Relaxed structures from a DFT study of the etch step (*O)2SiF2 + ClF3(g) → (*O)SiF3 + *OClF2 (ClF3 breaking the Si-O back bond; once the site has reacted with 1 HF) on amorphous SiO2 with 4.1 F per nm²

They can include metastable forms, forms that only their symmetry keeps from distorting, and reference structures, such as a clean host or a free molecule. Many lattices were held, and may come from another functional. Learned potentials proposed many of the starting structures, and made any amorphous part.

A slab (1 Cl, 10 F, 7 H, 54 O and 29 Si atoms), relaxed in r2SCAN+rVV10 with the first 34 atoms held:
101
Lattice="12.0481 0 0 -0.1842 12.0409 0 0 0 25" pbc="T T F"
H 6.495 8.504 6
H 1.397 2.37 6.221
H 5.891 4.253 6.189
H 11.44 11.547 6.235
O 0.269 11.591 6.618
O 0.771 2.226 6.933
O 8.161 3.645 7.092
H 10.633 4.226 7.212
Si 6.606 3.958 7.436
Si 6.571 8.685 7.449
Si 0.771 0.764 7.654
O 7.192 10.182 7.744
H 2.94 4.14 7.884
Si 9.444 3.98 8.027
O 5.941 2.668 8.148
O 7.549 7.546 8.092
O 5.076 8.57 8.086
O 2.237 0.405 8.21
O 6.488 5.182 8.481
O 9.145 0.083 8.704
O 11.695 0.874 8.784
O 9.067 5.368 8.81
O 3.884 10.753 8.875
O 9.703 2.679 8.951
Si 7.654 6.183 8.968
Si 7.948 10.878 9.001
Si 3.326 0.06 9.347
Si 10.2 1.178 9.301
Si 4.285 9.267 9.312
O 8.806 9.659 9.647
O 2.968 8.441 9.835
O 6.863 11.426 10.101
O 5.329 9.28 10.562
O 2.308 11.819 10.685
Si 2.962 4.26 9.351
O 2.963 5.859 9.498
Si 5.351 2.512 9.641
O 4.484 1.149 9.65
O 4.341 3.713 10.005
O 1.739 3.547 10.171
O 7.325 6.468 10.523
O 6.647 2.648 10.605
Si 2.86 7.02 10.586
O 10.26 1.051 10.907
Si 9.219 9.509 11.216
O 1.446 6.799 11.35
O 10.757 9.89 11.435
O 4.162 7.029 11.567
O 11.702 3.124 11.741
Si 1.271 3.243 11.708
Si 7.126 11.552 11.707
O 8.985 8.018 11.772
Si 7.56 2.554 11.932
O 9.055 3.166 11.875
Si 4.987 8.397 11.92
Si 10.391 2.222 12.032
Si 7.673 7.096 11.963
Si 2.018 0.253 12.146
O 8.287 10.508 12.084
O 7.773 0.974 12.192
O 1.939 1.87 12.256
O 0.335 11.742 12.283
O 6.42 7.97 12.532
F 4.549 2.023 12.613
O 1.718 4.516 12.638
Si 11.594 10.41 12.708
O 5.863 11.286 12.702
Si 1.228 6.06 12.781
O 4.014 9.232 12.899
O 8.016 5.94 13.025
O 0.548 9.206 13.107
O 6.74 3.197 13.184
O 11.743 6.085 13.343
O 2.751 11.574 13.278
O 10.455 1.527 13.475
Si 5.451 2.49 13.831
O 2.019 7.037 13.829
O 10.644 10.908 13.93
Si 3.396 10.259 13.985
Si 1.259 8.403 14.329
Si 5.824 11.611 14.299
Si 8.513 5.692 14.53
Si 10.803 0.378 14.558
O 5.838 1.146 14.641
F 4.624 3.47 14.713
F 9.035 4.215 14.66
Si 11.323 6.511 14.867
O 9.725 6.682 14.935
O 2.346 9.44 14.923
O 4.602 10.787 14.93
F 7.174 11.154 14.972
F 0.219 0.697 15.074
O 0.059 7.874 15.297
F 7.325 5.931 15.519
O 9.791 0.476 15.796
F 11.762 5.363 15.85
H 9.019 11.79 16.019
F 6.896 3.305 16.392
Cl 7.24 1.735 17.034
F 7.641 0.208 17.738
F 8.226 2.435 18.091

A slab (1 Cl, 10 F, 7 H, 54 O and 29 Si atoms), relaxed in r2SCAN+rVV10 with the first 34 atoms held:
101
Lattice="12.0481 0 0 -0.1842 12.0409 0 0 0 25" pbc="T T F"
H 6.495 8.504 6
H 1.397 2.37 6.221
H 5.891 4.253 6.189
H 11.44 11.547 6.235
O 0.269 11.591 6.618
O 0.771 2.226 6.933
O 8.161 3.645 7.092
H 10.633 4.226 7.212
Si 6.606 3.958 7.436
Si 6.571 8.685 7.449
Si 0.771 0.764 7.654
O 7.192 10.182 7.744
H 2.94 4.14 7.884
Si 9.444 3.98 8.027
O 5.941 2.668 8.148
O 7.549 7.546 8.092
O 5.076 8.57 8.086
O 2.237 0.405 8.21
O 6.488 5.182 8.481
O 9.145 0.083 8.704
O 11.695 0.874 8.784
O 9.067 5.368 8.81
O 3.884 10.753 8.875
O 9.703 2.679 8.951
Si 7.654 6.183 8.968
Si 7.948 10.878 9.001
Si 3.326 0.06 9.347
Si 10.2 1.178 9.301
Si 4.285 9.267 9.312
O 8.806 9.659 9.647
O 2.968 8.441 9.835
O 6.863 11.426 10.101
O 5.329 9.28 10.562
O 2.308 11.819 10.685
Si 2.942 4.268 9.352
O 2.967 5.866 9.496
Si 5.339 2.518 9.637
O 4.483 1.147 9.658
O 4.313 3.703 10.011
O 1.709 3.574 10.176
O 7.345 6.48 10.524
O 6.6 2.67 10.638
Si 2.866 7.022 10.591
O 10.256 1.034 10.904
Si 9.265 9.534 11.202
O 1.457 6.791 11.36
O 10.817 9.889 11.385
O 4.17 7.038 11.565
Si 1.268 3.242 11.717
Si 7.152 11.559 11.708
O 11.705 3.077 11.78
O 9.001 8.054 11.776
Si 7.54 2.568 11.95
O 9.053 3.146 11.874
Si 4.995 8.402 11.923
Si 10.377 2.189 12.045
Si 7.695 7.124 11.958
O 8.378 10.58 12.058
Si 2.045 0.264 12.151
O 7.732 0.995 12.188
O 1.997 1.885 12.231
O 0.358 11.768 12.316
O 6.433 7.979 12.528
O 1.699 4.512 12.658
Si 11.636 10.403 12.676
O 5.948 11.203 12.744
Si 1.235 6.064 12.796
O 4.031 9.239 12.907
O 8.055 5.971 13.02
O 0.604 9.207 13.061
O 6.79 3.319 13.171
O 2.79 11.594 13.274
F 4.416 2.306 13.39
F 4.703 4.842 13.447
O 11.75 6.106 13.362
O 10.415 1.468 13.477
Si 5.357 3.477 13.843
O 2.033 7.041 13.84
O 10.656 10.84 13.892
Si 3.426 10.282 13.99
Si 1.286 8.424 14.315
Si 6.04 11.283 14.372
Si 8.555 5.712 14.518
Si 10.674 0.286 14.552
F 9.097 4.242 14.649
F 7.188 10.296 14.846
O 6.586 0.733 14.901
Si 11.337 6.556 14.881
O 2.36 9.468 14.916
O 9.736 6.723 14.951
O 4.628 10.774 14.954
F -0.005 0.653 15.253
O 0.071 7.926 15.282
F 5.463 3.454 15.411
F 7.337 5.867 15.495
O 9.501 0.245 15.647
H 8.792 11.481 15.695
F 11.772 5.425 15.884
Cl 6.334 1.233 16.616
F 6.779 11.854 17.125
F 6.173 1.649 18.276

A slab (1 Cl, 10 F, 7 H, 54 O and 29 Si atoms), relaxed in r2SCAN+rVV10 with the first 34 atoms held:
101
Lattice="12.0481 0 0 -0.1842 12.0409 0 0 0 25" pbc="T T F"
H 6.495 8.504 6
H 1.397 2.37 6.221
H 5.891 4.253 6.189
H 11.44 11.547 6.235
O 0.269 11.591 6.618
O 0.771 2.226 6.933
O 8.161 3.645 7.092
H 10.633 4.226 7.212
Si 6.606 3.958 7.436
Si 6.571 8.685 7.449
Si 0.771 0.764 7.654
O 7.192 10.182 7.744
H 2.94 4.14 7.884
Si 9.444 3.98 8.027
O 5.941 2.668 8.148
O 7.549 7.546 8.092
O 5.076 8.57 8.086
O 2.237 0.405 8.21
O 6.488 5.182 8.481
O 9.145 0.083 8.704
O 11.695 0.874 8.784
O 9.067 5.368 8.81
O 3.884 10.753 8.875
O 9.703 2.679 8.951
Si 7.654 6.183 8.968
Si 7.948 10.878 9.001
Si 3.326 0.06 9.347
Si 10.2 1.178 9.301
Si 4.285 9.267 9.312
O 8.806 9.659 9.647
O 2.968 8.441 9.835
O 6.863 11.426 10.101
O 5.329 9.28 10.562
O 2.308 11.819 10.685
Si 2.957 4.266 9.352
O 2.969 5.864 9.495
Si 5.348 2.514 9.642
O 4.481 1.149 9.66
O 4.335 3.711 10
O 1.734 3.561 10.181
O 7.328 6.475 10.521
O 6.611 2.628 10.649
Si 2.863 7.021 10.588
O 10.256 1.031 10.905
Si 9.22 9.519 11.216
O 1.447 6.799 11.347
O 10.762 9.905 11.421
O 4.164 7.034 11.57
Si 1.286 3.242 11.722
Si 7.118 11.558 11.708
O 11.721 3.067 11.768
O 8.992 8.027 11.769
O 9.06 3.147 11.867
Si 4.987 8.403 11.923
Si 10.386 2.194 12.037
Si 7.554 2.55 11.961
Si 7.675 7.11 11.957
Si 2.029 0.262 12.144
O 8.278 10.509 12.088
O 7.776 0.971 12.217
O 2.007 1.88 12.246
O 0.335 11.776 12.289
O 6.424 7.981 12.528
O 1.682 4.525 12.652
Si 11.615 10.418 12.686
O 5.824 11.314 12.661
Si 1.215 6.073 12.782
O 4.02 9.232 12.91
O 8.011 5.958 13.024
O 0.588 9.228 13.075
O 6.802 3.246 13.208
F 4.236 3.228 13.26
O 11.728 6.126 13.336
O 2.756 11.574 13.268
O 10.421 1.492 13.487
O 2.015 7.047 13.827
O 10.662 10.886 13.916
Si 3.408 10.269 13.99
Si 5.518 2.856 14.094
Si 5.709 11.787 14.222
Si 1.271 8.424 14.317
O 5.482 1.28 14.385
Si 8.525 5.735 14.523
Si 10.798 0.341 14.556
F 9.094 4.272 14.641
Si 11.311 6.563 14.859
O 9.714 6.755 14.919
O 2.357 9.454 14.926
O 4.61 10.838 14.913
F 7.101 11.519 14.93
F 0.173 0.688 15.142
O 0.055 7.922 15.278
F 5.464 3.693 15.407
F 7.343 5.92 15.528
H 8.868 0.089 15.656
O 9.789 0.343 15.82
F 11.729 5.41 15.844
F 7.64 2.108 16.07
Cl 9.131 2.483 16.962
F 8.404 3.837 17.481
F 10.527 2.917 17.852

A slab (1 Cl, 10 F, 7 H, 54 O and 29 Si atoms), relaxed in r2SCAN+rVV10 with the first 34 atoms held:
101
Lattice="12.0481 0 0 -0.1842 12.0409 0 0 0 25" pbc="T T F"
H 6.495 8.504 6
H 1.397 2.37 6.221
H 5.891 4.253 6.189
H 11.44 11.547 6.235
O 0.269 11.591 6.618
O 0.771 2.226 6.933
O 8.161 3.645 7.092
H 10.633 4.226 7.212
Si 6.606 3.958 7.436
Si 6.571 8.685 7.449
Si 0.771 0.764 7.654
O 7.192 10.182 7.744
H 2.94 4.14 7.884
Si 9.444 3.98 8.027
O 5.941 2.668 8.148
O 7.549 7.546 8.092
O 5.076 8.57 8.086
O 2.237 0.405 8.21
O 6.488 5.182 8.481
O 9.145 0.083 8.704
O 11.695 0.874 8.784
O 9.067 5.368 8.81
O 3.884 10.753 8.875
O 9.703 2.679 8.951
Si 7.654 6.183 8.968
Si 7.948 10.878 9.001
Si 3.326 0.06 9.347
Si 10.2 1.178 9.301
Si 4.285 9.267 9.312
O 8.806 9.659 9.647
O 2.968 8.441 9.835
O 6.863 11.426 10.101
O 5.329 9.28 10.562
O 2.308 11.819 10.685
Si 2.952 4.271 9.348
O 2.972 5.869 9.492
Si 5.342 2.517 9.642
O 4.482 1.149 9.657
O 4.324 3.71 10.002
O 1.72 3.576 10.17
O 7.325 6.479 10.519
Si 2.863 7.022 10.589
O 6.6 2.65 10.653
O 10.27 1.044 10.905
Si 9.232 9.511 11.211
O 1.449 6.798 11.349
O 10.772 9.9 11.415
O 4.162 7.035 11.574
Si 1.27 3.257 11.709
Si 7.134 11.547 11.707
O 11.702 3.118 11.754
O 9.049 3.16 11.835
O 8.995 8.022 11.769
Si 4.989 8.403 11.924
Si 10.383 2.222 12.023
Si 7.555 2.548 11.951
Si 7.677 7.105 11.959
Si 2.026 0.27 12.142
O 8.304 10.512 12.082
O 7.786 0.968 12.182
O 1.962 1.886 12.229
O 0.339 11.771 12.297
O 6.425 7.979 12.53
O 1.707 4.525 12.649
Si 11.61 10.421 12.688
O 5.883 11.273 12.713
Si 1.225 6.072 12.785
O 4.02 9.244 12.902
O 8.014 5.943 13.013
F 4.426 2.308 13.124
O 0.572 9.223 13.079
O 6.818 3.187 13.245
O 11.74 6.113 13.341
O 2.759 11.592 13.271
O 10.43 1.521 13.469
O 2.02 7.053 13.828
O 10.65 10.899 13.91
Si 3.399 10.278 13.982
Si 5.635 2.535 14.121
Si 1.263 8.424 14.319
Si 5.865 11.567 14.319
Si 10.727 0.358 14.544
F 9.309 4.23 14.454
Si 8.597 5.631 14.472
O 6.034 1.085 14.698
Si 11.318 6.547 14.864
O 9.717 6.714 14.919
O 2.345 9.463 14.916
O 4.594 10.809 14.934
F 7.169 10.94 14.97
F 0.054 0.721 15.227
F 5.149 3.496 15.244
O 0.05 7.916 15.28
F 7.429 5.641 15.509
H 8.773 11.632 15.627
O 9.584 0.323 15.689
F 11.759 5.407 15.856
F 7.697 2.897 16.171
Cl 8.006 1.586 17.288
F 6.89 2.236 18.263
F 8.224 0.327 18.441

A slab (1 Cl, 10 F, 7 H, 54 O and 29 Si atoms), relaxed in r2SCAN+rVV10 with the first 34 atoms held:
101
Lattice="12.0481 0 0 -0.1842 12.0409 0 0 0 25" pbc="T T F"
H 6.495 8.504 6
H 1.397 2.37 6.221
H 5.891 4.253 6.189
H 11.44 11.547 6.235
O 0.269 11.591 6.618
O 0.771 2.226 6.933
O 8.161 3.645 7.092
H 10.633 4.226 7.212
Si 6.606 3.958 7.436
Si 6.571 8.685 7.449
Si 0.771 0.764 7.654
O 7.192 10.182 7.744
H 2.94 4.14 7.884
Si 9.444 3.98 8.027
O 5.941 2.668 8.148
O 7.549 7.546 8.092
O 5.076 8.57 8.086
O 2.237 0.405 8.21
O 6.488 5.182 8.481
O 9.145 0.083 8.704
O 11.695 0.874 8.784
O 9.067 5.368 8.81
O 3.884 10.753 8.875
O 9.703 2.679 8.951
Si 7.654 6.183 8.968
Si 7.948 10.878 9.001
Si 3.326 0.06 9.347
Si 10.2 1.178 9.301
Si 4.285 9.267 9.312
O 8.806 9.659 9.647
O 2.968 8.441 9.835
O 6.863 11.426 10.101
O 5.329 9.28 10.562
O 2.308 11.819 10.685
Si 2.963 4.268 9.352
O 2.988 5.866 9.496
Si 5.35 2.51 9.64
O 4.484 1.146 9.66
O 4.336 3.704 10.007
O 1.731 3.576 10.175
O 7.333 6.464 10.525
O 6.628 2.619 10.626
Si 2.864 7.022 10.589
O 10.256 1.04 10.905
Si 9.224 9.513 11.216
O 1.445 6.798 11.339
O 10.76 9.913 11.426
O 4.16 7.04 11.579
Si 1.283 3.253 11.716
Si 7.125 11.552 11.709
O 11.718 3.087 11.754
O 8.998 8.018 11.764
Si 7.554 2.544 11.949
O 9.057 3.151 11.879
Si 4.995 8.402 11.924
Si 10.391 2.203 12.038
Si 7.683 7.101 11.961
Si 2.022 0.273 12.139
O 8.275 10.497 12.087
O 7.783 0.966 12.207
O 2.007 1.891 12.228
O 0.332 11.786 12.288
O 6.432 7.979 12.524
O 1.692 4.532 12.649
Si 11.601 10.438 12.696
O 5.846 11.307 12.692
Si 1.214 6.078 12.779
O 4.045 9.243 12.919
O 8.011 5.958 13.044
O 0.574 9.244 13.083
O 6.758 3.229 13.171
O 11.727 6.124 13.332
O 2.757 11.585 13.259
O 10.444 1.511 13.484
F 4.221 3.027 13.512
O 2.012 7.062 13.816
O 10.644 10.909 13.918
Si 3.4 10.278 13.975
Si 5.608 2.775 14.198
Si 1.261 8.431 14.315
Si 5.79 11.703 14.273
Si 10.77 0.364 14.58
O 5.792 1.221 14.56
Si 8.429 5.838 14.59
F 8.77 4.339 14.911
Si 11.307 6.557 14.856
O 9.714 6.754 14.925
O 2.353 9.464 14.916
O 4.578 10.868 14.932
F 7.135 11.248 14.973
F 0.164 0.682 15.153
O 0.053 7.916 15.276
F 5.706 3.64 15.494
F 7.242 6.299 15.501
F 3.111 1.722 15.687
H 8.717 12.01 15.725
O 9.754 0.406 15.814
F 11.726 5.403 15.838
Cl 3.004 0.34 16.737
F 1.924 1.159 17.603
F 2.64 11.078 17.829

A slab (1 Cl, 10 F, 7 H, 54 O and 29 Si atoms), relaxed in r2SCAN+rVV10 with the first 34 atoms held:
101
Lattice="12.0481 0 0 -0.1842 12.0409 0 0 0 25" pbc="T T F"
H 6.495 8.504 6
H 1.397 2.37 6.221
H 5.891 4.253 6.189
H 11.44 11.547 6.235
O 0.269 11.591 6.618
O 0.771 2.226 6.933
O 8.161 3.645 7.092
H 10.633 4.226 7.212
Si 6.606 3.958 7.436
Si 6.571 8.685 7.449
Si 0.771 0.764 7.654
O 7.192 10.182 7.744
H 2.94 4.14 7.884
Si 9.444 3.98 8.027
O 5.941 2.668 8.148
O 7.549 7.546 8.092
O 5.076 8.57 8.086
O 2.237 0.405 8.21
O 6.488 5.182 8.481
O 9.145 0.083 8.704
O 11.695 0.874 8.784
O 9.067 5.368 8.81
O 3.884 10.753 8.875
O 9.703 2.679 8.951
Si 7.654 6.183 8.968
Si 7.948 10.878 9.001
Si 3.326 0.06 9.347
Si 10.2 1.178 9.301
Si 4.285 9.267 9.312
O 8.806 9.659 9.647
O 2.968 8.441 9.835
O 6.863 11.426 10.101
O 5.329 9.28 10.562
O 2.308 11.819 10.685
Si 2.95 4.272 9.349
O 2.975 5.87 9.493
Si 5.341 2.517 9.642
O 4.483 1.148 9.657
O 4.321 3.708 10.002
O 1.716 3.579 10.169
O 7.327 6.479 10.52
Si 2.864 7.023 10.589
O 6.596 2.652 10.656
O 10.269 1.045 10.904
Si 9.235 9.511 11.21
O 1.45 6.798 11.348
O 10.776 9.899 11.409
O 4.162 7.038 11.577
Si 1.271 3.258 11.71
Si 7.137 11.547 11.707
O 11.704 3.114 11.761
O 9.048 3.159 11.837
O 8.997 8.022 11.769
Si 4.99 8.405 11.925
Si 10.381 2.22 12.025
Si 7.553 2.547 11.954
Si 7.679 7.105 11.96
Si 2.028 0.272 12.141
O 8.308 10.512 12.081
O 7.788 0.967 12.179
O 1.971 1.889 12.225
O 0.339 11.776 12.295
O 6.428 7.981 12.529
O 1.707 4.526 12.649
Si 11.615 10.42 12.681
O 5.889 11.274 12.719
Si 1.226 6.073 12.786
O 4.025 9.248 12.904
O 8.012 5.943 13.015
O 0.581 9.225 13.07
F 4.398 2.339 13.234
O 6.814 3.182 13.249
O 11.742 6.114 13.342
O 2.76 11.595 13.269
O 10.423 1.516 13.47
O 2.021 7.054 13.827
O 10.654 10.892 13.903
Si 3.402 10.283 13.983
Si 5.659 2.538 14.167
Si 1.267 8.427 14.314
Si 5.876 11.564 14.327
Si 10.73 0.35 14.539
F 9.297 4.23 14.463
Si 8.595 5.636 14.475
O 6.07 1.08 14.714
Si 11.318 6.553 14.863
O 9.718 6.718 14.916
O 2.347 9.467 14.915
O 4.594 10.819 14.936
F 7.172 10.918 14.975
F 0.059 0.717 15.214
F 5.244 3.498 15.32
O 0.05 7.924 15.272
F 7.43 5.654 15.516
H 8.782 11.609 15.622
O 9.592 0.302 15.689
F 11.76 5.417 15.858
F 7.781 2.876 16.261
Cl 8.075 1.529 17.338
F 8.28 0.228 18.448
F 7.008 2.187 18.362

A slab (1 Cl, 10 F, 7 H, 54 O and 29 Si atoms), relaxed in r2SCAN+rVV10 with the first 34 atoms held:
101
Lattice="12.0481 0 0 -0.1842 12.0409 0 0 0 25" pbc="T T F"
H 6.495 8.504 6
H 1.397 2.37 6.221
H 5.891 4.253 6.189
H 11.44 11.547 6.235
O 0.269 11.591 6.618
O 0.771 2.226 6.933
O 8.161 3.645 7.092
H 10.633 4.226 7.212
Si 6.606 3.958 7.436
Si 6.571 8.685 7.449
Si 0.771 0.764 7.654
O 7.192 10.182 7.744
H 2.94 4.14 7.884
Si 9.444 3.98 8.027
O 5.941 2.668 8.148
O 7.549 7.546 8.092
O 5.076 8.57 8.086
O 2.237 0.405 8.21
O 6.488 5.182 8.481
O 9.145 0.083 8.704
O 11.695 0.874 8.784
O 9.067 5.368 8.81
O 3.884 10.753 8.875
O 9.703 2.679 8.951
Si 7.654 6.183 8.968
Si 7.948 10.878 9.001
Si 3.326 0.06 9.347
Si 10.2 1.178 9.301
Si 4.285 9.267 9.312
O 8.806 9.659 9.647
O 2.968 8.441 9.835
O 6.863 11.426 10.101
O 5.329 9.28 10.562
O 2.308 11.819 10.685
Si 2.927 4.267 9.353
O 2.964 5.864 9.499
O 4.49 1.142 9.639
Si 5.329 2.518 9.633
O 4.296 3.693 10.007
O 1.691 3.58 10.184
O 7.352 6.483 10.526
O 6.622 2.728 10.596
Si 2.869 7.024 10.593
O 10.254 1.053 10.907
Si 9.291 9.533 11.194
O 1.461 6.791 11.363
O 10.848 9.886 11.365
O 4.174 7.038 11.568
Si 1.268 3.248 11.732
Si 7.164 11.535 11.707
O 11.705 3.072 11.826
O 9.013 8.059 11.772
Si 7.523 2.54 11.904
O 9.027 3.139 11.919
Si 5.001 8.405 11.926
Si 7.703 7.13 11.96
O 8.424 10.597 12.047
Si 10.367 2.185 12.07
Si 2.065 0.28 12.153
O 7.728 0.983 12.161
O 2.029 1.905 12.248
O 0.369 11.793 12.314
O 6.443 7.993 12.523
F 4.984 1.746 12.617
O 1.724 4.519 12.664
Si 11.67 10.407 12.654
Si 1.25 6.073 12.805
O 6.007 11.133 12.769
O 4.035 9.245 12.907
O 8.06 5.987 13.027
O 0.655 9.224 13.035
O 6.773 3.317 13.205
Cl 5.144 3.462 13.203
O 2.793 11.599 13.277
O 11.769 6.111 13.371
O 10.384 1.443 13.492
F 5.282 5.087 13.721
O 2.053 7.051 13.842
O 10.685 10.814 13.878
Si 3.441 10.295 13.99
Si 1.312 8.442 14.305
Si 6.066 11.271 14.389
Si 10.658 0.249 14.544
F 9.291 4.274 14.499
Si 8.617 5.695 14.498
O 6.602 0.709 14.903
Si 11.349 6.588 14.882
O 9.751 6.766 14.933
O 2.379 9.482 14.921
F 7.186 10.295 14.942
O 4.639 10.795 14.95
F 12 0.634 15.284
O 0.083 7.964 15.261
O 9.434 0.155 15.589
F 7.465 5.726 15.554
H 8.917 11.312 15.774
F 11.783 5.475 15.907
F 7.925 2.62 16.1
Si 6.807 1.544 16.257
F 5.474 2.306 16.581
F 7.131 0.585 17.453

A slab (1 Cl, 10 F, 7 H, 54 O and 29 Si atoms), relaxed in r2SCAN+rVV10 with the first 34 atoms held:
101
Lattice="12.0481 0 0 -0.1842 12.0409 0 0 0 25" pbc="T T F"
H 6.495 8.504 6
H 1.397 2.37 6.221
H 5.891 4.253 6.189
H 11.44 11.547 6.235
O 0.269 11.591 6.618
O 0.771 2.226 6.933
O 8.161 3.645 7.092
H 10.633 4.226 7.212
Si 6.606 3.958 7.436
Si 6.571 8.685 7.449
Si 0.771 0.764 7.654
O 7.192 10.182 7.744
H 2.94 4.14 7.884
Si 9.444 3.98 8.027
O 5.941 2.668 8.148
O 7.549 7.546 8.092
O 5.076 8.57 8.086
O 2.237 0.405 8.21
O 6.488 5.182 8.481
O 9.145 0.083 8.704
O 11.695 0.874 8.784
O 9.067 5.368 8.81
O 3.884 10.753 8.875
O 9.703 2.679 8.951
Si 7.654 6.183 8.968
Si 7.948 10.878 9.001
Si 3.326 0.06 9.347
Si 10.2 1.178 9.301
Si 4.285 9.267 9.312
O 8.806 9.659 9.647
O 2.968 8.441 9.835
O 6.863 11.426 10.101
O 5.329 9.28 10.562
O 2.308 11.819 10.685
Si 2.932 4.265 9.35
O 2.965 5.862 9.496
O 4.491 1.142 9.637
Si 5.332 2.516 9.632
O 4.301 3.694 10.005
O 1.697 3.571 10.175
O 7.348 6.472 10.527
O 6.627 2.725 10.595
Si 2.866 7.022 10.588
O 10.246 1.059 10.908
Si 9.277 9.527 11.198
O 1.454 6.79 11.352
O 10.831 9.877 11.386
O 4.169 7.036 11.564
Si 1.265 3.244 11.72
Si 7.157 11.533 11.71
O 11.699 3.09 11.8
O 9.002 8.049 11.771
Si 7.519 2.537 11.91
O 9.022 3.144 11.946
Si 4.995 8.402 11.924
Si 7.694 7.12 11.962
O 8.41 10.588 12.049
Si 10.37 2.196 12.064
Si 2.053 0.27 12.152
O 7.726 0.981 12.167
O 2.008 1.896 12.247
O 0.358 11.776 12.29
O 6.435 7.983 12.524
F 4.947 1.75 12.6
O 1.725 4.515 12.651
Si 11.65 10.406 12.671
Si 1.242 6.067 12.789
O 5.995 11.137 12.768
O 4.028 9.24 12.906
O 8.057 5.976 13.033
Cl 5.117 3.483 13.13
O 0.622 9.214 13.061
O 6.739 3.295 13.208
O 11.756 6.095 13.347
O 2.772 11.586 13.281
O 10.415 1.473 13.495
F 5.278 5.117 13.617
O 2.041 7.04 13.831
O 10.687 10.852 13.9
Si 3.426 10.283 13.991
Si 1.295 8.422 14.314
Si 6.074 11.21 14.393
Si 10.794 0.3 14.55
Si 8.504 5.754 14.554
F 8.95 4.253 14.733
O 6.638 0.639 14.948
Si 11.341 6.541 14.867
O 9.746 6.706 14.948
O 2.369 9.46 14.923
F 7.167 10.205 14.903
O 4.625 10.787 14.949
F 0.194 0.662 15.088
O 0.077 7.911 15.27
F 7.326 6.033 15.544
O 9.73 0.229 15.747
F 11.782 5.397 15.857
F 5.525 2.736 16.015
H 9.442 1.054 16.15
Si 6.513 1.547 16.253
F 7.916 2.172 16.605
F 6.028 0.72 17.489

A slab (1 Cl, 10 F, 7 H, 54 O and 29 Si atoms), relaxed in r2SCAN+rVV10 with the first 34 atoms held:
101
Lattice="12.0481 0 0 -0.1842 12.0409 0 0 0 25" pbc="T T F"
H 6.495 8.504 6
H 1.397 2.37 6.221
H 5.891 4.253 6.189
H 11.44 11.547 6.235
O 0.269 11.591 6.618
O 0.771 2.226 6.933
O 8.161 3.645 7.092
H 10.633 4.226 7.212
Si 6.606 3.958 7.436
Si 6.571 8.685 7.449
Si 0.771 0.764 7.654
O 7.192 10.182 7.744
H 2.94 4.14 7.884
Si 9.444 3.98 8.027
O 5.941 2.668 8.148
O 7.549 7.546 8.092
O 5.076 8.57 8.086
O 2.237 0.405 8.21
O 6.488 5.182 8.481
O 9.145 0.083 8.704
O 11.695 0.874 8.784
O 9.067 5.368 8.81
O 3.884 10.753 8.875
O 9.703 2.679 8.951
Si 7.654 6.183 8.968
Si 7.948 10.878 9.001
Si 3.326 0.06 9.347
Si 10.2 1.178 9.301
Si 4.285 9.267 9.312
O 8.806 9.659 9.647
O 2.968 8.441 9.835
O 6.863 11.426 10.101
O 5.329 9.28 10.562
O 2.308 11.819 10.685
Si 2.933 4.266 9.35
O 2.961 5.863 9.493
O 4.489 1.143 9.643
Si 5.331 2.515 9.631
O 4.305 3.698 10.005
O 1.702 3.568 10.176
O 7.352 6.476 10.527
O 6.621 2.706 10.602
Si 2.863 7.022 10.587
O 10.246 1.051 10.906
Si 9.285 9.533 11.197
O 1.452 6.79 11.351
O 10.836 9.894 11.384
O 4.169 7.032 11.558
Si 1.275 3.241 11.723
Si 7.158 11.533 11.708
O 11.709 3.076 11.799
O 9.007 8.057 11.77
Si 7.527 2.536 11.91
O 9.031 3.134 11.931
Si 4.997 8.395 11.92
Si 7.702 7.122 11.962
O 8.415 10.595 12.048
Si 10.379 2.186 12.064
Si 2.064 0.271 12.157
O 7.716 0.978 12.188
O 2.03 1.899 12.248
O 0.369 11.787 12.315
O 6.437 7.981 12.521
F 4.983 1.73 12.715
O 1.725 4.517 12.651
Si 11.645 10.421 12.681
Si 1.238 6.067 12.79
O 5.998 11.12 12.764
O 4.029 9.231 12.905
O 8.071 5.979 13.027
Cl 5.136 3.49 13.143
O 0.612 9.222 13.068
O 6.761 3.324 13.195
O 11.754 6.094 13.349
O 2.791 11.584 13.281
O 10.423 1.46 13.488
F 5.283 5.151 13.531
O 2.036 7.045 13.829
O 10.667 10.86 13.895
Si 3.423 10.271 13.99
Si 1.285 8.423 14.316
Si 6.093 11.11 14.385
Si 8.525 5.727 14.543
Si 10.714 0.296 14.581
F 9.016 4.238 14.676
F 7.17 10.054 14.826
Si 11.34 6.538 14.874
O 2.364 9.458 14.923
O 9.745 6.701 14.956
O 4.636 10.751 14.952
O 6.755 0.475 15.055
F 0.056 0.625 15.254
O 0.071 7.912 15.273
H 8.675 0.312 15.486
F 7.338 5.963 15.532
O 9.606 0.299 15.736
F 4.606 1.818 15.722
F 11.794 5.398 15.86
Si 6.076 1.472 16.133
F 6.915 2.787 16.18
F 6.065 0.807 17.546
